First-principles data

Calculations on V3Cu2 (space group No. 139) (at 6 GPa) with DFT (PBEsol) (remark: without LO-TO splitting) yield a highest Γ-point phonon frequency of 332 cm-1.